## NaPrFeAlO6 (P21/m)
r2SCANh results
remark: 4f moments left out
magnetic moment: 0.00 μB per atom